DFT results

Task: estimate the r²SCAN result for orthorhombic AlIn₂N₆Sc₃ (Amm2) (remark: doubtful).
Answer: hole mass (harmonic mean over directions) 0.600 m_e

Task: estimate the revTPSS result for half-Heusler RuTeZr.
Answer: hole mass (harmonic mean over directions) 0.705 m_e